crystal & symmetry & system & functional & remark & relative energy vs. the P3m1 ordering with 17% heteroatomic pairs [meV/atom] \\
\hline
MgZnO₂ & P3m1 & P3m1 atomic arrangement with 50% mixed pairs & PBE & - & -4.870 \\
GaAlN2 & P3m1 & P3m1 order with 33% unlike pairs & LDA & doubtful: it includes the strain energy of another functional's geometry & 0.890 \\
NbW2C3 & P63/mmc & - & PBEsol & doubtful: the cells may differ in a second way, such as a distortion that only some of them made, so their differences needn't come from the stated change & -453.1 \\
Ga₂AlAs₃ & P6₃mc & - & RPBE & doubtful: it includes the strain energy of another functional's geometry & 0.636 \\